DFT results

Compound	Space group	Theory	Result
Zr4AgIn3	#139	r2SCAN meta-GGA	interband ε2 (0.5 eV) 50; interband ε2 (0.75 eV) 38; interband ε2 (1 eV) 31; interband ε2 (1.25 eV) 23; interband ε2 (1.5 eV) 18; interband ε2 (2 eV) 13
LiRh	#187	r2SCAN meta-GGA	interband ε2 (3 eV) 19; interband ε2 (5 eV) 4.6
SnGeSb2	#166	r2SCAN+rVV10	interband ε2 (3 eV) 4.9; interband ε2 (5 eV) 1.4
La2IrPd3Sn4	#115	r2SCAN meta-GGA	interband ε2 (3 eV) 8.7; interband ε2 (5 eV) 7.9
IrZn	#12	r2SCAN meta-GGA	interband ε2 (0.5 eV) 34; interband ε2 (0.75 eV) 35; interband ε2 (1 eV) 27; interband ε2 (1.25 eV) 24; interband ε2 (1.5 eV) 25; interband ε2 (2 eV) 26
Ti2VAl	#123	r2SCAN meta-GGA	interband ε2 (3 eV) 18; interband ε2 (5 eV) 6.7
Ag2Al3	#1	r2SCAN meta-GGA	interband ε2 (0.5 eV) 172; interband ε2 (0.75 eV) 77; interband ε2 (1 eV) 57; interband ε2 (1.25 eV) 38; interband ε2 (1.5 eV) 27; interband ε2 (2 eV) 19
Y4GeSb2As	#10	r2SCAN+rVV10	interband ε2 (0.5 eV) 27; interband ε2 (0.75 eV) 27; interband ε2 (1 eV) 16; interband ε2 (1.25 eV) 11; interband ε2 (1.5 eV) 10; interband ε2 (2 eV) 8.1
TiFe2Rh	#216	r2SCAN meta-GGA	interband ε2 (3 eV) 20; interband ε2 (5 eV) 8.4
Hf4InAlN2	P-6m2	r2SCAN meta-GGA	interband ε2 (0.5 eV) 30; interband ε2 (0.75 eV) 20; interband ε2 (1 eV) 22; interband ε2 (1.25 eV) 27; interband ε2 (1.5 eV) 23; interband ε2 (2 eV) 18
CaY2ScAs4	P2/m	r2SCAN meta-GGA	interband ε2 (3 eV) 6.4; interband ε2 (5 eV) 6.6
BaMgPdAl	#160	r2SCAN meta-GGA	interband ε2 (0.5 eV) 46; interband ε2 (0.75 eV) 34; interband ε2 (1 eV) 23; interband ε2 (1.25 eV) 15; interband ε2 (1.5 eV) 13; interband ε2 (2 eV) 5.8